Computed values

Compound & Space group & Theory & Remark & Formation energy [eV/atom] & experiment \\
\hline
Co3Pt2Si10 & I4/mmm & SCAN & doubtful: it includes the strain energy of another functional's geometry & -0.51 & - \\
trigonal B5N8Sc3 & P3m1, #156 & DFT (LDA) & doubtful: it includes the strain energy of another functional's geometry & -0.79 & - \\
trigonal K2O12Rb2V5 & P-3m1, #164 & PBE+U & - & -2.28 & - \\
trigonal CNNbTa & P3m1, #156 & DFT-PBEsol & - & -0.38 & - \\
tetragonal AuGaRu2 & P4/mmm, #123 & revPBE & - & 0.15 & - \\
tetragonal HfO8TiZr2 & P-4m2, #115 & DFT-r2SCAN & doubtful: it includes the strain energy of another functional's geometry & -3.62 & - \\
orthorhombic GeTe (germanium telluride) & Ibam, #72 & DFT (LDA) & doubtful: it includes the strain energy of another functional's geometry & 0.10 & GeTe (R3m): formation enthalpy -0.169 eV/atom (298 K) \\
tetragonal AlO6TiY2 & P4/mmm, #123 & SevenNet-l3i5 (machine-learned potential) & - & -3.05 & - \\